According to r²SCAN, Ta6AlC6O2 (P-4m2) has a first-step mass gain due to Cu uptake of 49.6 %.